[DFT-PBEsol] Hg5SeTe4 (I-4), (100) surface, 20.3 Å film: ionization energy = 5.01 eV
[DFT (LDA)] AsSiTe2Ti2, neutral As antisite on the Ti site in a sheet, supercell size: 24 atoms: density of states within about 0.4 eV of the Fermi energy = 0.384 states/eV per atom